Simulation summary

r²SCAN gives Bi2O2(SO3) (P1) a largest Pockels coefficient of 16.0 pm/V, a largest n3r of 191 pm/V and a largest n3r over the permittivity along the field of 6.90 pm/V.